Simulation summary

formula & space group & theory & volume [Å³/atom] \\
\hline
BeZnSe2 & P3m1 & PBEsol & 19.6 \\